Simulation summary

Within GGA-PBE, MoTaSi2 (molybdenum tantalum silicide) (R-3m, rhombohedral) is found to have a bulk elastic modulus of 167 GPa. ordered Sn0.5Ge0.5O2 (P2_1/c, monoclinic) (+1.6% biaxial strain in the (001) plane) was studied in GGA-PBE, where its strain energy Es equals 5.819 meV/atom and its average in-plane stress (σxx + σyy)/2 (tensile > 0) equals 5.417 GPa. Within GGA-PBE, an ultrathin sheet of copper monoxide is found to have a mean nearest-neighbour distance of 1.951 angstrom, a distance between the outermost atomic planes of 0.511 angstrom, a lattice parameter a of 3.868 angstrom and a mean distance d_avg of the 4 nearest atoms from the Cu site of 1.951 angstrom. Within GGA-PBEsol, Ga5AlP4As2 (P3m1, trigonal) (+1.6% uniaxial strain along [11-20]) is found to have a V/N of 21.8 Å^3/atom. Within PET-MAD-S 1.6 (machine-learned potential), Hf8C5 (hafnium carbide) (R-3m, rhombohedral) is found to have a ΔHf of -0.89 eV per atom. Mg2LaTe3F (P-6m2, hexagonal) (+2.4% biaxial strain in the (0001) plane) was studied in GGA-PBEsol, where its strain energy Es equals 11.03 meV/atom and its average in-plane stress (σxx + σyy)/2 (tensile > 0) equals 2.915 GPa. InGaAlSb3 (indium gallium aluminum antimonide) (Cm, monoclinic) was studied in GGA-PBEsol, where its lattice parameter a equals 14.67 angstrom, its lattice parameter b equals 4.424 angstrom, its c-axis lattice parameter equals 6.262 angstrom, its volumetric mass density equals 5.211 g/cc, its mean nearest-neighbour distance equals 2.677 angstrom and its lattice angle β of the conventional cell equals 115.2 deg. Within SevenNet-l3i5 (machine-learned potential), Sc3SbSe3Te3 (Cm, monoclinic) (remark: without LO-TO splitting) is found to have a highest-frequency Γ mode without LO–TO splitting of 245 cm⁻¹.